r²SCAN run on a-InGaO (In:Ga = 1:5), Ga atom (bonded to 4 O; 2.91 Å from the defect) at interstitial H (charge -1; as H on metal; nearest metals In at 1.8 Å, Ga at 2.5 Å, Ga at 2.7 Å, Ga at 2.9 Å and Ga at 3.0 Å) (remark: not checked against measurements; a learned potential made the glass; usually not the lowest form at this charge; without the cell's charged background, about 0.2 eV higher per unit of positive charge; with the core hole its sign may differ) finished: initial-state Ga 1s binding-energy shift (relative to its element's mean in the defect-free film) = 0.12 eV, initial-state Ga 1s binding-energy shift (relative to the same atom without the defect) = -0.03 eV
r²SCAN run on amorphous phase of In-Ga-Zn-O with 1:4:1 cation stoichiometry, Ga atom (bonded to 5 O; to 4 O without the defect; 4.00 Å from the defect) at interstitial H (charge -1; as H on metal; nearest metals Zn at 1.7 Å, Zn at 1.7 Å, Ga at 2.6 Å, Ga at 3.1 Å and In at 3.3 Å) (remark: not checked against measurements; a learned potential made the glass; usually not the lowest form at this charge; without the cell's charged background, about 0.2 eV higher per unit of positive charge; with the core hole its sign may differ) finished: initial-state Ga 1s binding-energy shift (relative to its element's mean in the defect-free film) = 0.19 eV, initial-state Ga 1s binding-energy shift (relative to the same atom without the defect) = -0.15 eV
r²SCAN run on a-GaZnO (Ga:Zn = 1:5), Ga atom (bonded to 4 O; 3.83 Å from the defect) at an O vacancy with one H 2.8 Å away (charge -1; as H on metal; the missing O was bonded to 1 Ga and 2 Zn; the metals nearest to the vacant site are Zn at 1.5 Å, Ga at 1.6 Å, Zn at 1.9 Å, Zn at 3.2 Å and Zn at 3.5 Å) (remark: not checked against measurements; a learned potential made the glass; metals trap two of the electrons, and in HSE06 such forms are almost never as stable as charge +1; without the cell's charged background, about 0.2 eV higher per unit of positive charge; with the core hole its sign may differ) finished: initial-state Ga 1s binding-energy shift (relative to its element's mean in the defect-free film) = -0.16 eV, initial-state Ga 1s binding-energy shift (relative to the same atom without the defect) = -0.10 eV
r²SCAN run on amorphous phase of In-Ga-Zn-O with 2:3:1 cation stoichiometry, Ga atom (bonded to 5 O; 3.25 Å from the defect) at an O vacancy (charge 0; the missing O was bonded to 2 In and 2 Ga; nearest metals Ga at 1.6 Å, In at 1.8 Å, In at 2.5 Å, Ga at 2.8 Å and Zn at 2.9 Å) (remark: not checked against measurements; a learned potential made the glass; with the core hole its sign may differ) finished: initial-state Ga 1s binding-energy shift (relative to its element's mean in the defect-free film) = 0.20 eV, initial-state Ga 1s binding-energy shift (relative to the same atom without the defect) = 0.16 eV
r²SCAN run on a-InGaO (In:Ga = 3:1), Ga atom (bonded to 4 O; 3.38 Å from the defect) at interstitial H (charge -1; as H on metal; nearest metals Ga at 1.6 Å, Ga at 2.9 Å, In at 2.9 Å, In at 3.0 Å and Ga at 3.2 Å) (remark: not checked against measurements; a learned potential made the glass; usually not the lowest form at this charge; without the cell's charged background, about 0.2 eV higher per unit of positive charge; with the core hole its sign may differ) finished: initial-state Ga 1s binding-energy shift (relative to its element's mean in the defect-free film) = -0.01 eV, initial-state Ga 1s binding-energy shift (relative to the same atom without the defect) = -0.08 eV
r²SCAN run on amorphous In-Ga oxide (In:Ga = 1:1), Ga atom (bonded to 6 O; 2.74 Å from the defect) at interstitial H (charge -1; as a hydroxyl; nearest metals Ga at 2.3 Å, In at 2.6 Å, In at 2.7 Å, Ga at 2.7 Å and Ga at 2.7 Å) (remark: not checked against measurements; a learned potential made the glass; metals trap two of the electrons, and in HSE06 such forms are almost never as stable as charge +1; includes a lasting rearrangement of the glass; without the cell's charged background, about 0.2 eV higher per unit of positive charge; with the core hole its sign may differ) finished: initial-state Ga 1s binding-energy shift (relative to its element's mean in the defect-free film) = -0.19 eV, initial-state Ga 1s binding-energy shift (relative to the same atom without the defect) = 0.09 eV
r²SCAN run on a-InGaZnO4, Ga atom (bonded to 4 O; 3.94 Å from the defect) at an O vacancy with one H 2.3 Å away (charge -1; as H on metal; the missing O was bonded to 3 In and 1 Ga; the metals nearest to the vacant site are In at 1.9 Å, In at 1.9 Å, Ga at 2.1 Å, In at 2.6 Å and Ga at 3.6 Å) (remark: not checked against measurements; a learned potential made the glass; it may ionize in a larger cell; metals trap two of the electrons, and in HSE06 such forms are almost never as stable as charge +1; without the cell's charged background, about 0.2 eV higher per unit of positive charge; with the core hole its sign may differ) finished: initial-state Ga 1s binding-energy shift (relative to its element's mean in the defect-free film) = 0.17 eV, initial-state Ga 1s binding-energy shift (relative to the same atom without the defect) = 0.01 eV
r²SCAN run on amorphous phase of In-Ga-Zn-O with 3:2:1 cation stoichiometry, Ga atom (bonded to 4 O; 3.98 Å from the defect) at interstitial H (charge -1; as H on metal; nearest metals Ga at 1.6 Å, Zn at 1.8 Å, Ga at 2.9 Å, Ga at 3.2 Å and In at 3.4 Å) (remark: not checked against measurements; a learned potential made the glass; usually not the lowest form at this charge; without the cell's charged background, about 0.2 eV higher per unit of positive charge; with the core hole its sign may differ) finished: initial-state Ga 1s binding-energy shift (relative to its element's mean in the defect-free film) = 0.02 eV, initial-state Ga 1s binding-energy shift (relative to the same atom without the defect) = -0.04 eV
r²SCAN run on amorphous phase of In-Ga-Zn-O with 2:1:1 cation stoichiometry, Ga atom (bonded to 4 O; 3.96 Å from the defect) at an O vacancy (charge 0; the missing O was bonded to 1 In and 2 Ga; nearest metals In at 1.6 Å, Ga at 1.7 Å, Ga at 2.2 Å, Zn at 3.4 Å and Zn at 3.5 Å) (remark: not checked against measurements; a learned potential made the glass; with the core hole its sign may differ) finished: initial-state Ga 1s binding-energy shift (relative to its element's mean in the defect-free film) = 0.00 eV, initial-state Ga 1s binding-energy shift (relative to the same atom without the defect) = -0.31 eV
r²SCAN run on a-GaZnO (Ga:Zn = 5:1), Ga atom (bonded to 5 O; to 6 O without the defect; 3.11 Å from the defect) at interstitial H (charge -1; as H on metal; nearest metals Zn at 1.7 Å, Ga at 1.7 Å, Zn at 2.5 Å, Ga at 2.9 Å and Ga at 3.1 Å) (remark: not checked against measurements; a learned potential made the glass; usually not the lowest form at this charge; without the cell's charged background, about 0.2 eV higher per unit of positive charge; with the core hole its sign may differ) finished: initial-state Ga 1s binding-energy shift (relative to its element's mean in the defect-free film) = -0.36 eV, initial-state Ga 1s binding-energy shift (relative to the same atom without the defect) = -0.02 eV
r²SCAN run on a-InGaO (In:Ga = 2:1), Ga atom (bonded to 4 O; 3.74 Å from the defect) at an O vacancy (charge +2; the missing O was bonded to 3 In; nearest metals In at 1.8 Å, In at 2.1 Å, In at 2.5 Å, In at 3.3 Å and Ga at 3.3 Å) (remark: not checked against measurements; a learned potential made the glass; includes a lasting rearrangement of the glass; without the cell's charged background, about 0.2 eV higher per unit of positive charge; with the core hole its sign may differ) finished: initial-state Ga 1s binding-energy shift (relative to its element's mean in the defect-free film) = -0.15 eV, initial-state Ga 1s binding-energy shift (relative to the same atom without the defect) = -0.15 eV
r²SCAN run on amorphous Ga-Zn oxide (Ga:Zn = 1:2), Ga atom (bonded to 6 O; 3.75 Å from the defect) at an O vacancy holding two H (charge +2; as one H on metal and a hydroxyl; the missing O was bonded to 2 Ga and 1 Zn; nearest metals Ga at 1.9 Å, Ga at 1.9 Å, Ga at 2.9 Å, Zn at 3.0 Å and Zn at 3.3 Å) (remark: not checked against measurements; a learned potential made the glass; without the cell's charged background, about 0.2 eV higher per unit of positive charge; with the core hole its sign may differ) finished: initial-state Ga 1s binding-energy shift (relative to its element's mean in the defect-free film) = -0.10 eV, initial-state Ga 1s binding-energy shift (relative to the same atom without the defect) = -0.06 eV
r²SCAN run on a-GaZnO (Ga:Zn = 2:1), Ga atom (bonded to 4 O; 3.03 Å from the defect) at interstitial H (charge -1; as a hydroxyl; nearest metals Ga at 2.4 Å, Zn at 2.4 Å, Zn at 2.5 Å, Ga at 3.0 Å and Ga at 3.4 Å) (remark: not checked against measurements; a learned potential made the glass; metals trap two of the electrons; includes a lasting rearrangement of the glass; without the cell's charged background, about 0.2 eV higher per unit of positive charge; with the core hole its sign may differ) finished: initial-state Ga 1s binding-energy shift (relative to its element's mean in the defect-free film) = 0.09 eV, initial-state Ga 1s binding-energy shift (relative to the same atom without the defect) = 0.12 eV
r²SCAN run on a-GaZnO (Ga:Zn = 1:1), Ga atom (bonded to 4 O; 1.99 Å from the defect) at an O vacancy (charge +2; the missing O was bonded to 2 Ga and 1 Zn; nearest metals Ga at 2.0 Å, Ga at 2.1 Å, Zn at 2.1 Å, Ga at 2.2 Å and Ga at 3.2 Å) (remark: not checked against measurements; a learned potential made the glass; includes a lasting rearrangement of the glass; without the cell's charged background, about 0.2 eV higher per unit of positive charge; with the core hole its sign may differ) finished: initial-state Ga 1s binding-energy shift (relative to its element's mean in the defect-free film) = 0.11 eV, initial-state Ga 1s binding-energy shift (relative to the same atom without the defect) = 0.21 eV
r²SCAN run on a-Ga2O3, Ga atom (bonded to 4 O; 3.59 Å from the defect) at an O vacancy (charge +2; the missing O was bonded to 3 Ga; nearest metals Ga at 2.4 Å, Ga at 2.7 Å, Ga at 2.8 Å, Ga at 3.0 Å and Ga at 3.0 Å) (remark: not checked against measurements; a learned potential made the glass; without the cell's charged background, about 0.2 eV higher per unit of positive charge; with the core hole its sign may differ) finished: initial-state Ga 1s binding-energy shift (relative to its element's mean in the defect-free film) = 0.49 eV, initial-state Ga 1s binding-energy shift (relative to the same atom without the defect) = -0.06 eV
r²SCAN run on amorphous phase of In-Ga-Zn-O with 1:3:2 cation stoichiometry, Ga atom (bonded to 5 O; 3.58 Å from the defect) at an O vacancy holding one H (charge -1; as H on metal; the missing O was bonded to 2 Ga and 2 Zn; nearest metals Ga at 1.8 Å, Zn at 2.2 Å, Ga at 2.4 Å, Zn at 3.3 Å and Ga at 3.6 Å) (remark: not checked against measurements; a learned potential made the glass; metals trap two of the electrons, and in HSE06 such forms are almost never as stable as charge +1; without the cell's charged background, about 0.2 eV higher per unit of positive charge; with the core hole its sign may differ) finished: initial-state Ga 1s binding-energy shift (relative to its element's mean in the defect-free film) = 0.12 eV, initial-state Ga 1s binding-energy shift (relative to the same atom without the defect) = 0.11 eV
r²SCAN run on amorphous phase of In-Ga-Zn-O with 5:1:6 cation stoichiometry, Ga atom (bonded to 4 O; 2.77 Å from the defect) at interstitial H (charge -1; as a hydroxyl; nearest metals Zn at 2.6 Å, In at 2.7 Å, Ga at 2.8 Å, In at 2.9 Å and In at 2.9 Å) (remark: not checked against measurements; a learned potential made the glass; it may ionize in a larger cell; metals trap two of the electrons, and in HSE06 such forms are almost never as stable as charge +1; without the cell's charged background, about 0.2 eV higher per unit of positive charge; with the core hole its sign may differ) finished: initial-state Ga 1s binding-energy shift (relative to its element's mean in the defect-free film) = -0.12 eV, initial-state Ga 1s binding-energy shift (relative to the same atom without the defect) = 0.03 eV
r²SCAN run on amorphous In-Ga oxide (In:Ga = 1:2), Ga atom (bonded to 5 O; 3.64 Å from the defect) at interstitial H (charge -1; as H on metal; nearest metals Ga at 1.6 Å, In at 2.5 Å, Ga at 2.7 Å, Ga at 2.8 Å and In at 3.5 Å) (remark: not checked against measurements; a learned potential made the glass; usually not the lowest form at this charge; includes a lasting rearrangement of the glass; without the cell's charged background, about 0.2 eV higher per unit of positive charge; with the core hole its sign may differ) finished: initial-state Ga 1s binding-energy shift (relative to its element's mean in the defect-free film) = -0.13 eV, initial-state Ga 1s binding-energy shift (relative to the same atom without the defect) = 0.03 eV
r²SCAN run on amorphous In-Ga-Zn oxide (In:Ga:Zn = 1:1:2), Ga atom (bonded to 4 O; 3.73 Å from the defect) (the lower in shift of 2 such) at an O vacancy with one H 4.8 Å away (charge -1; as H on metal; the missing O was bonded to 1 In and 2 Zn; the metals nearest to the vacant site are In at 1.4 Å, Zn at 2.0 Å, Zn at 2.5 Å, Zn at 3.1 Å and Zn at 3.3 Å) (remark: not checked against measurements; a learned potential made the glass; metals trap two of the electrons, and in HSE06 such forms are almost never as stable as charge +1; without the cell's charged background, about 0.2 eV higher per unit of positive charge; with the core hole its sign may differ) finished: initial-state Ga 1s binding-energy shift (relative to its element's mean in the defect-free film) = -0.02 eV, initial-state Ga 1s binding-energy shift (relative to the same atom without the defect) = 0.12 eV
r²SCAN run on amorphous phase of In-Ga-Zn-O with 1:2:1 cation stoichiometry, Ga atom (bonded to 4 O; 3.77 Å from the defect) at an O vacancy holding one H (charge -1; as H on metal; the missing O was bonded to 2 In and 1 Ga; nearest metals Zn at 1.6 Å, Ga at 1.7 Å, In at 2.3 Å, In at 2.5 Å and In at 3.7 Å) (remark: not checked against measurements; a learned potential made the glass; metals trap two of the electrons, and in HSE06 such forms are almost never as stable as charge +1; without the cell's charged background, about 0.2 eV higher per unit of positive charge; with the core hole its sign may differ) finished: initial-state Ga 1s binding-energy shift (relative to its element's mean in the defect-free film) = -0.16 eV, initial-state Ga 1s binding-energy shift (relative to the same atom without the defect) = -0.21 eV
r²SCAN run on amorphous phase of In-Ga-Zn-O with 10:1:1 cation stoichiometry, Ga atom (bonded to 4 O and 1 H; to 4 O without the defect; 1.64 Å from the defect) at an O vacancy holding two H (charge 0; as two H on metals; the missing O was bonded to 2 Ga and 1 Zn; nearest metals Ga at 1.6 Å, Ga at 2.1 Å, Zn at 2.1 Å, Ga at 3.2 Å and In at 3.5 Å) (remark: not checked against measurements; a learned potential made the glass; includes a lasting rearrangement of the glass; with the core hole its sign may differ) finished: initial-state Ga 1s binding-energy shift (relative to its element's mean in the defect-free film) = 0.01 eV, initial-state Ga 1s binding-energy shift (relative to the same atom without the defect) = 0.29 eV
r²SCAN run on amorphous phase of In-Ga-Zn-O with 3:1:1 cation stoichiometry, Ga atom (bonded to 4 O; 3.55 Å from the defect) at interstitial H (charge -1; as a hydroxyl; nearest metals In at 2.7 Å, In at 2.7 Å, In at 2.7 Å, In at 2.8 Å and Ga at 3.1 Å) (remark: not checked against measurements; a learned potential made the glass; metals trap two of the electrons, and in HSE06 such forms are almost never as stable as charge +1; includes a lasting rearrangement of the glass; without the cell's charged background, about 0.2 eV higher per unit of positive charge; with the core hole its sign may differ) finished: initial-state Ga 1s binding-energy shift (relative to its element's mean in the defect-free film) = -0.07 eV, initial-state Ga 1s binding-energy shift (relative to the same atom without the defect) = -0.09 eV